DFT results

4H-SiC [P63mc], P on Si's site next to a vacancy of Si, 4H polytype, charge -2, C1 but nearly Cs symmetry, further mode above the host's phonon bands: the 2nd highest of 2, largest on a C with 3 Si as neighbours / r²SCAN / harmonic wavenumber 986 cm-1
zinc-blende SiGe [F-43m], P on Ge's site next to interstitial O, an ordered alloy, charge -1, C2v symmetry, local vibrational mode: the 3rd highest of 8 / PBEsol at r2SCAN's lattice / harmonic wavenumber (64-site cell, one k-point) 451 cm-1
germanium, complex of a substitutional gallium impurity and a substitutional nitrogen impurity, at the measured lattice, charge 0, C3v symmetry, local vibrational mode: the highest of 2, 2-fold degenerate / RPBE / harmonic wavenumber (64-site cell, one k-point) 411 cm-1
cubic boron arsenide [F-43m], complex of an arsenic-on-boron antisite defect and hydrogen at an interstitial site, charge +1, C3v symmetry, local vibrational mode: the 2nd highest of 2, a bend or wag of H across its bond to As, 2-fold degenerate / PBEsol at r2SCAN's lattice (remark: the cell may be too small) / harmonic wavenumber (64-site cell, one k-point) 1087 cm-1
zinc(II) oxide, complex of zinc-site silver and zinc-site silicon, charge +1, C1 symmetry, local vibrational mode: the 2nd highest of 5 / r²SCAN (remark: its lab check passed, but had no case like this) / harmonic wavenumber 826 cm-1 / harmonic wavenumber (³⁰Si in place of ²⁸Si at the defect's Si) 814 cm-1
CuAu-I ordered InGaAs2 [P-4m2], Be on Ga's site next to a vacancy of As, In and Ga in alternate (001) planes (the real alloy is mostly random), charge 0, Cs symmetry, local vibrational mode: the 3rd highest of 3 / r²SCAN / harmonic wavenumber 296 cm-1 / harmonic wavenumber (64-site cell, one k-point) 306 cm-1
alpha-quartz GeO2 [P3121], vacancy of Ge next to interstitial H, charge -1, C1 symmetry, local vibrational mode: the highest of 5, mainly a stretch of O-H / RPBE at r2SCAN's lattice (remark: rough, as the stretch pulls hard on its neighbours) / harmonic wavenumber (72-site cell, one k-point) 2723 cm-1
β-Si3N4(0001) with 6.0 NH2 and 6.0 NH per nm², band of the antisymmetric Hf-N stretch of N bonded to two C and Hf (mixed with the rock of CH3 bonded to N; one mode per cell) at the reacting site after the step N-H* + Hf(NMe2)4 → N-Hf(NMe2)3* + HNMe2, 1.5 nm² cell / r2SCAN+rVV10 (remark: such values missed their lab check in r2SCAN+rVV10; the product may have lower forms; less sure, as it couples to atoms that were held) / harmonic wavenumber 521 cm-1 / harmonic wavenumber with D in place of H 454 cm-1
zinc blende ZnS [F-43m], complex of zinc-site aluminum and hydrogen at an interstitial site, charge 0, C3v symmetry, local vibrational mode: the 2nd highest of 5, a bend or wag of H across its bond to Al, 2-fold degenerate / HSE06 at r2SCAN's lattice / harmonic wavenumber (64-site cell, one k-point) 922 cm-1
bare Si0.25Ge0.75(001)-2×1, band of the bend of SiH bonded to two Ge and Si (2 modes per cell) at the reacting site after the step PH3(g) → PH2* + H* (at the two atoms of one dimer (bare Si and bare Si)), computational cell 2.5 nm² in area / rev-vdW-DF2 (remark: the product may have lower forms) / harmonic wavenumber (intensity-weighted mean) 578 cm-1
aluminum nitride, complex of aluminum-site boron and aluminum-site scandium, charge +1, Cs symmetry, local vibrational mode: the 2nd highest of 2 / PBEsol at r2SCAN's lattice / harmonic wavenumber 969 cm-1
α-cristobalite SiO2(101) with 4.9 single silanols per nm², band of the antisymmetric C-H stretch of CH2 bonded to C and Ru (2 modes per cell) at the reacting site after the step O-H* + Ru(EtCp)(dmpd) → O-Ru(dmpd)* + EtCpH (dmpd = 2,4-dimethylpentadienyl), 1.6 nm² cell / r2SCAN+rVV10 (remark: such values missed their lab check in r2SCAN+rVV10; the product may have lower forms) / harmonic wavenumber (intensity-weighted mean) 3153 cm-1 / anharmonic wavenumber (Morse estimate) 3021 cm-1 / harmonic wavenumber with D in place of H 2345 cm-1
hydroxylated (-111)-oriented monoclinic HfO2 surface with 2.3 × 10¹⁴ terminal and 2.3 × 10¹⁴ bridging OH per cm², band of the bend of OH bonded to two Hf (the 3rd highest in wavenumber of 3 such; one mode per cell) at the reacting site after the step O-H* + HfBr4 → O-HfBr3* + HBr, computational cell 1.3 nm² in area / rev-vdW-DF2 (remark: such values missed their lab check in r2SCAN+rVV10; the product may have lower forms) / harmonic wavenumber 771 cm-1
cubic Y2O3 [Ia-3], N on O's site next to a vacancy of Y, charge +1, C1 symmetry, local vibrational mode: the highest of 3 found about its light atoms / HSE06 at r2SCAN's lattice (remark: its lab check passed, but had no case like this; the defect has a further local mode, which wasn't calculated) / harmonic wavenumber 1126 cm-1
hydroxylated α-Al2O3(0001) surface with 15.3 bridging OH groups per nm², band of the antisymmetric Al-C stretch of CH3 bonded to Al (one mode per cell) at the reacting site after the step O-SiMe3* + AlMe3 → O-AlMe2* + SiMe4 (earlier: SiMe3(NMe2) binds at O-H and loses NMe2 as HNMe2), computational cell 1.4 nm² in area / GGA-PBEsol (remark: such values missed their lab check in r2SCAN+rVV10; the product may have lower forms; less sure, as it couples to atoms that were held) / harmonic wavenumber 576 cm-1
HZO [Pc], complex of hafnium-site silicon and hafnium-site tungsten, polar orthorhombic phase, Hf and Zr in alternate (001) planes, charge +2, C1 symmetry, local vibrational mode: the 2nd highest of 3 found about its light atoms, mainly a stretch of O-Si / r²SCAN (remark: its lab check passed, but had no case like this) / harmonic wavenumber 877 cm-1 / harmonic wavenumber (96-site cell, one k-point) 902 cm-1 / harmonic wavenumber (³⁰Si in place of ²⁸Si at the defect's Si) 870 cm-1 / harmonic wavenumber (¹⁸O in place of ¹⁶O at an O 1.65 Å from the defect's Si) 849 cm-1
hydroxylated hexagonal La2O3(0001) at a coverage of 10.0 OH per nm², band of the O-H stretch of weakly hydrogen-bonded OH bonded to three La (one mode per cell) at the reacting site after the step O-H* + O-HfCl3* → (O)2HfCl2* + HCl (earlier: HfCl4 binds at O-H and loses Cl as HCl), computational cell 1.2 nm² in area / GGA-PBEsol (remark: such values missed their lab check in r2SCAN+rVV10; one of several forms of this termination; the product may have lower forms) / harmonic wavenumber 3656 cm-1
bare W(110), band of the skeletal bend at CH bonded to two C and Ru (mixed with the bend of CH bonded to two C and Ru; skeletal bend at Ru bonded to five C and four W; the higher in wavenumber of 2 such; 2 modes per cell) at the reacting site after the step RuCp2 → Ru(C5H5)* + C5H5*, 1.1 nm² cell / rev-vdW-DF2 (remark: such values missed their lab check in r2SCAN+rVV10; the product may have lower forms) / harmonic wavenumber (intensity-weighted mean) 811 cm-1
bare Rh(111), band of the bend of NH bonded to N and two Rh (the lower in wavenumber of 2 such; one mode per cell) at the reacting site after the step N2H4 → NHNH2* + H* (N2H4 dissociates at a bond to H), 1.0 nm² cell / GGA-PBEsol (remark: such values missed their lab check in r2SCAN+rVV10; the product may have lower forms) / harmonic wavenumber 658 cm-1
Mo(110) with no preadsorbed species, band of the symmetric Mo-N stretch of N bonded to two C and two Mo (mixed with the motion of the slab's own bonds; one mode per cell) at the reacting site after the step SiMe3(NMe2) → SiMe3* + NMe2*, computational cell 1.1 nm² in area / rev-vdW-DF2 (remark: such values missed their lab check in r2SCAN+rVV10; the product may have lower forms) / harmonic wavenumber 307 cm-1
gallium(III) arsenide, complex of gallium-site zinc and hydrogen at an interstitial site, charge 0, C3v symmetry, local vibrational mode: the 2nd highest of 2, a bend or wag of H across its bonds to As and Zn, 2-fold degenerate / r²SCAN / harmonic wavenumber 389 cm-1 / harmonic wavenumber (64-site cell, one k-point) 407 cm-1
rutile SnO2 [P42/mnm], N on O's site next to Zn on Sn's site, charge +3, C1 symmetry, local vibrational mode: the 3rd highest of 3 / PBEsol at r2SCAN's lattice (remark: its lab check passed, but had no case like this; may lie within the host's longitudinal optical band) / harmonic wavenumber 793 cm-1
molybdenite (molybdenum(IV) sulfide) [P6_3/mmc], complex of sulfur-site carbon and sulfur-site phosphorus, 2H polytype, at the measured lattice, charge -1, C3v symmetry, local vibrational mode: the highest of 2, 2-fold degenerate / RPBE / harmonic wavenumber 692 cm-1
amorphous InGaZnO4 surface with 6.9 OH groups per nm², band of the W-F stretch of F bonded to W (the lower in wavenumber of 2 such; one mode per cell) at the reacting site after the step O-H* + O-WF5* → (O)2WF4* + HF (earlier: WF6 binds at O-H and loses F as HF), computational cell 1.2 nm² in area / GGA-PBEsol (remark: such values missed their lab check in r2SCAN+rVV10; one small patch, and a learned potential made the glass; the product may have lower forms) / harmonic wavenumber 605 cm-1
zinc-blende AlAs [F-43m], Be on Al's site next to O on As's site, charge 0, C3v symmetry, local vibrational mode: the highest of 7, 2-fold degenerate / r²SCAN / harmonic wavenumber 555 cm-1 / harmonic wavenumber (64-site cell, one k-point) 562 cm-1
MgO [Fm-3m], B on Mg's site next to Ti on Mg's site, charge +3, Cs symmetry, local vibrational mode: the highest of 4 / RPBE at r2SCAN's lattice (remark: its lab check passed, but had no case like this) / harmonic wavenumber 1141 cm-1
bare (100) surface of TiN, band of the Ti-O stretch of O bonded to Mo and Ti (the lower in wavenumber of 2 such; one mode per cell) at the reacting site after the step MoO2Cl2 → MoO2Cl* + Cl*, computational cell 1.2 nm² in area / r2SCAN+rVV10 (remark: such values missed their lab check in r2SCAN+rVV10; the product may have lower forms) / harmonic wavenumber 374 cm-1
H/Si(001)-(2×1) (fully covered apart from the reacting sites), band of the antisymmetric deformation of GeH3 bonded to Ge (mixed with the antisymmetric deformation of GeH3 bonded to Si; 2 modes per cell) at the reacting site after the step Ge2H6(g) → GeH3* + GeH3* (at the two atoms of one dimer (bare Si and bare Ge)), computational cell 2.4 nm² in area / GGA-PBEsol (remark: the product may have lower forms) / harmonic wavenumber (intensity-weighted mean) 841 cm-1
bare Ir(111), band of the Ir-C stretch of CH3 bonded to Ir (one mode per cell) at the reacting site after the step GaMe3 → GaMe2* + Me*, 1.0 nm² cell / GGA-PBEsol (remark: such values missed their lab check in r2SCAN+rVV10; the product may have lower forms) / harmonic wavenumber 507 cm-1
gallium(III) nitride, complex of gallium-site boron and fluorine at an interstitial site, charge 0, C1 but nearly Cs symmetry, local vibrational mode: the 6th highest of 7, in a phonon gap / r²SCAN (remark: its lab check passed, but had no case like this) / harmonic wavenumber 443 cm-1 / harmonic wavenumber (¹⁰B in place of ¹¹B at the defect's B) 446 cm-1 / harmonic wavenumber (¹⁵N in place of ¹⁴N at an N 1.63 Å from the defect's B) 438 cm-1
bare TiO2(101) (anatase), band of the Mo-O stretch of O bonded to Mo (one mode per cell) at the reacting site after the step MoO2Cl* → MoO2* + Cl* (earlier: MoO2Cl2 dissociates at its bond to Cl), computational cell 1.2 nm² in area / rev-vdW-DF2 (remark: such values missed their lab check in r2SCAN+rVV10; the product may have lower forms) / harmonic wavenumber 1001 cm-1
bare Ru(0001), band of the in-plane vibration of H bonded to three Ru (the higher in wavenumber of 2 such; one mode per cell) at the reacting site after the step OMe* → H2C=O* + H* (earlier: OMe is adsorbed alone), 1.0 nm² cell / GGA-PBEsol (remark: such values missed their lab check in r2SCAN+rVV10; the product may have lower forms) / harmonic wavenumber 872 cm-1